Computed values

Co2TaIn (Fm-3m) by r2SCAN meta-GGA -> volume 14 Å³ per atom
ScZr3 (Imm2) by r2SCAN meta-GGA -> volume 24 Å³ per atom
LaAg2Zn10 (Fmmm) by r2SCAN meta-GGA -> volume 17 Å³ per atom
Ca2CuF6 (P42/mnm) by r2SCAN+U -> volume 14 Å³ per atom